r2SCAN+rVV10 predicts that PtSeS (space group F-43m) has a hole mass in the heaviest direction of 2.542 mₑ, a holes' distance to the next band at their edge of 0.24 eV and a limited density-of-states mass of the electrons of 0.74 mₑ.